1. Hf2CN in P4/mmm, B on the C site, 12.5% B substitution: PBEsol cell parameter a 3.224 Å, lattice parameter c 4.554 Å, mean dopant-site bond length (CN = 6) 2.297 Å, relative variation of the volume per atom 0.650 %
2. ordered Hf0.5Zr0.5O2 in Cmmm, Ga on the Zr site, 12.5% Ga substitution: PBE cell parameter a 6.891 Å, unit-cell edge length b 6.896 Å, lattice parameter c 3.239 Å, mean dopant-site bond length (CN = 6) 2.055 Å, relative variation of the volume per atom -0.908 %
3. ordered Sn0.5Si0.5SSe in Pm: PBE+D3(BJ) cell parameter a 5.916 Å, unit-cell edge length b 3.553 Å, lattice parameter c 6.213 Å
4. WRuO4, (100) surface slab, thickness ≈ 10 Å, indexed as {110} in the underlying tetragonal cell: PBE cell parameter a 2.825 Å, unit-cell edge length b 6.902 Å, avg. NN distance rNN 1.928 Å, distance between the outermost atomic planes 9.813 Å
5. ordered Ge1.5Si1.5N4 in P-6: PBEsol cell parameter a 7.835 Å, lattice parameter c 2.995 Å, D_calc 4.320 g cm⁻³, avg. NN distance rNN 1.766 Å, mean interatomic distance between silicon and its 4 nearest neighbouring atoms 1.746 Å
6. delta-WN: PBE cell parameter a 2.869 Å, lattice parameter c 2.911 Å, D_calc 15.83 g cm⁻³, avg. NN distance rNN 2.205 Å, smallest interatomic separation 2.205 Å [experiment: a = 2.899, c = 2.832 Å (MoC type, hexagonal), density 15940 kg/m³ (hexagonal)]
7. HfSiSe in P4/nmm, C on the Se site, -1% (001) epitaxial strain, dopant fraction 1/16: PBEsol cell parameter a 3.552 Å, lattice parameter c 8.264 Å, mean dopant-site bond length (CN = 4) 2.325 Å, relative variation of the volume per atom -0.618 %
8. ordered Ge0.25Si0.75O2 in P2/m: PBE cell parameter a 4.290 Å, unit-cell edge length b 2.747 Å, lattice parameter c 8.607 Å
9. Ba2TiTaO6 in Cmmm: PBEsol cell parameter a 8.065 Å, unit-cell edge length b 8.070 Å, lattice parameter c 4.035 Å
10. SO6I2 in C2/c: PBE+D3(BJ) cell parameter a 15.29 Å, unit-cell edge length b 4.711 Å, lattice parameter c 9.910 Å, D_calc 4.274 g cm⁻³, avg. NN distance rNN 1.716 Å, cell angle beta (conventional cell) 123.7 deg
11. ordered HfS0.5Se0.5Te in P3m1, P on the S site, substituted fraction x = 1/4: PBE+D3(BJ) cell parameter a 3.763 Å, lattice parameter c 12.60 Å, mean dopant-site bond length (CN = 3) 2.517 Å, relative variation of the volume per atom -0.402 %
12. In3GaSe3S in P3m1, Sb substituting for Se (site 2 of 3), under -1.5% of biaxial strain in the (0001) plane (on the ordered crystal's own axes), 8.33% Sb: PBE+D3(BJ) cell parameter a 3.867 Å, lattice parameter c 16.53 Å, mean dopant-site bond length (CN = 3) 2.591 Å, relative variation of the volume per atom -0.428 %
13. ordered Ga0.2Al0.8As in Imm2: PBE cell parameter a 4.058 Å, unit-cell edge length b 20.28 Å, lattice parameter c 5.733 Å, D_calc 3.887 g cm⁻³, avg. NN distance rNN 2.482 Å, smallest interatomic separation 2.480 Å
14. ordered W0.5Mo0.5Se2 in P-3m1, Br on the Se site (site 1 of 4), substituted fraction x = 1/24: PBE+D3(BJ) cell parameter a 3.273 Å, lattice parameter c 25.55 Å, mean dopant-site bond length (CN = 3) 2.631 Å, relative variation of the volume per atom -0.210 %
15. monoclinic HfO2, F on the O site (4-fold site), 12.5% F substitution: PBEsol cell parameter a 5.162 Å, unit-cell edge length b 5.176 Å, lattice parameter c 5.340 Å, mean dopant-site bond length (CN = 4) 2.328 Å, relative variation of the volume per atom 3.079 %
16. In3P2As in Imm2: LDA cell parameter a 4.174 Å, unit-cell edge length b 12.52 Å, lattice parameter c 5.895 Å, D_calc 5.191 g cm⁻³, avg. NN distance rNN 2.539 Å, smallest interatomic separation 2.527 Å
17. TaPbS2 in P6_3/mmc: PBEsol cell parameter a 3.323 Å, lattice parameter c 17.77 Å [experiment: a = 3.32 Å (hexagonal)]
18. Si2CGe in Pmn2_1: PBEsol cell parameter a 3.381 Å, unit-cell edge length b 7.146 Å, lattice parameter c 4.867 Å, D_calc 3.977 g cm⁻³, avg. NN distance rNN 2.016 Å, smallest interatomic separation 1.908 Å
19. Li3AlGa2S3Se3 in Cm: rVV10 cell parameter a 6.373 Å, unit-cell edge length b 11.02 Å, lattice parameter c 6.613 Å
20. ordered Hf0.6Zr0.4Se2 in P-3m1: PBE+D3(BJ) cell parameter a 3.728 Å, lattice parameter c 30.32 Å
21. Pb3ZrTi2O9 in P4mm, Sb on the Pb site (site 1 of 3), substituted fraction x = 1/6: PBEsol cell parameter a 3.963 Å, lattice parameter c 12.56 Å, mean dopant-site bond length (CN = 4) 2.194 Å, relative variation of the volume per atom 0.230 %
22. Rh2Co7Ag3 in P3m1, Al on the Co site (site 7 of 7), 14.3% Al substitution: PBEsol cell parameter a 2.666 Å, lattice parameter c 25.27 Å, mean dopant-site bond length (CN = 12) 2.669 Å, relative variation of the volume per atom 2.455 %
23. WC-type MoC: PBE cell parameter a 2.912 Å, lattice parameter c 2.824 Å, D_calc 8.642 g cm⁻³, avg. NN distance rNN 2.196 Å, smallest interatomic separation 2.196 Å [experiment: a = 2.9 Å (γ, hexagonal), density 8.774 g/cm³ (WC type, 298 K, theoretical, from lattice constants)]
24. ordered In0.4Al0.6P0.4As0.6 in R3m: PBEsol cell parameter a 4.069 Å, lattice parameter c 49.84 Å, D_calc 4.163 g cm⁻³, avg. NN distance rNN 2.437 Å, smallest interatomic separation 2.355 Å
25. SrMn2As2 in P-3m1, Ge substituting for As, 1 in 12: PBEsol (remark: not the ground state) cell parameter a 3.952 Å, lattice parameter c 7.270 Å, mean dopant-site bond length (CN = 4) 2.409 Å, relative variation of the volume per atom 0.200 %
26. zinc-blende BeSe in F-43m: PBEsol cell parameter a 5.141 Å [experiment: a = 5.139 Å (sphalerite, 298 K)]
27. NbMoSe4 in P-6m2: PBE+D3(BJ) cell parameter a 3.347 Å, lattice parameter c 12.58 Å
28. paradamite (HZn2AsO5), Si on the As site, substituted fraction x = 1/4: PBEsol cell parameter a 5.579 Å, unit-cell edge length b 5.771 Å, lattice parameter c 6.689 Å, mean dopant-site bond length (CN = 4) 1.642 Å, relative variation of the volume per atom -1.876 %
29. TaMoS2Se2 in P-6m2, Re substituting for Ta, 1 in 4: PBE+D3(BJ) cell parameter a 3.263 Å, lattice parameter c 12.32 Å, mean dopant-site bond length (CN = 6) 2.414 Å, relative variation of the volume per atom -1.466 %
30. ordered Hf0.6Zr0.4N in C2/m: PBEsol cell parameter a 10.62 Å, unit-cell edge length b 3.193 Å, lattice parameter c 7.825 Å, cell angle beta (conventional cell) 119.6 deg
31. ordered Zn0.5Cd0.5F2 in Cmmm: PBEsol cell parameter a 6.966 Å, unit-cell edge length b 7.012 Å, lattice parameter c 3.304 Å, D_calc 5.222 g cm⁻³, avg. NN distance rNN 2.064 Å, mean interatomic distance between zinc and its 6 nearest neighbouring atoms 2.057 Å
32. ordered In0.5Ga0.5P0.75As0.25 in R3m, Ge on the P site (site 1 of 3), 8.33% Ge substitution: PBE cell parameter a 4.088 Å, lattice parameter c 40.66 Å, mean dopant-site bond length (CN = 4) 2.508 Å, relative variation of the volume per atom 0.598 %